bare (010) surface of NiSi (space group Pnma, b < a and b < c), Cl atom (in Cl4Si2; bonded to Si, and to Ni of the surface) of reacted Si2Cl6 (split into Cl4Si2 (on Ni and Si) and 2 × Cl (on Si)), coverage 0.89 per nm² / RPBE ΔSCF on r²SCAN+rVV10 geometries (remark: not checked against measurements; the thin slab distorts; the surface is metastable, as it has a lower form; other products may be lower) / BE(Cl 2p3/2) + Φ(adsorbate-free surface) − BE(Cl 2p3/2, Cl bonded to Si in Si2Cl6 gas): -2.75 eV
O-site vacancy in the amorphous phase of InGaZnO4, 168-atom sample no. 2, Fermi level at the conduction band minimum, against ½O2 / DD-PBE0 (remark: a learned potential made the glass; not checked against measurements) / ΔE_f(min) + ΔE_m(long-range) for charge state +2: 4.30 eV
HN(CH3)2 adsorbed on the Al/Ni termination of NiAl(110) / rev-vdW-DF2 (remark: this method missed its lab check) / adsorption energy, with more negative values meaning stronger binding: -1.11 eV / formation energy (gas-phase references: CH4, NH3, H2): 0.78 eV
COOH(a) → CO(a) + OH(a) on the molybdenum (111) surface / optB88-vdW//rev-vdW-DF2 (remark: the same calculation in rev-vdW-DF2 missed its lab check) / intrinsic activation energy of the surface step, from the adsorbed reactant: 0.16 eV